γ-InSe:Zn (R3m) with 3.12% of In replaced by Zn (5.3 × 10^20 cm^-3) (bulk layered crystal, periodic array of neutral dopants, site beside 3 Se and 1 In (in its layer's lower half, along z), at the undoped r2SCAN+rVV10 lattice, site symmetry 3m) was studied in r2SCAN on r2SCAN+rVV10 geometries (remark: not checked against measurements; another form is close in energy, and other methods may prefer it), where its spin-orbit-induced change in the band-filling energy E$_{v}$ − E$_{F}$ of the undoped host at equivalent rigid-band hole doping equals 0.013 eV.
Ti-substituted beta-Ga$_{2}$O$_{3}$ (C2/m, Ga-site fraction 1.67%, dopant concentration 6.3×10²⁰ cm⁻³) (periodic array of neutral dopants, site beside 6 O, at the undoped r2SCAN lattice) was studied in r²SCAN (remark: not checked against measurements; dopant states pin the Fermi level, so the carrier count is an estimate), where its spin–orbit coupling (SOC) contribution to the Fermi level position above the conduction band bottom for rigid-band filling of the pure host to the same electron density equals 0.000 eV.
Within r²SCAN, InAlP$_{2}$ (P-4m2) doped with beryllium to 3.4×10²⁰ cm⁻³ (3.12% of the aluminum sites) (ordered alloy, periodic array of neutral dopants, at the undoped r2SCAN lattice) (remark: not checked against measurements) is found to have a spin-orbit-induced change in the band-filling energy E$_{v}$ − E$_{F}$ of the undoped host at equivalent rigid-band hole doping of 0.024 eV.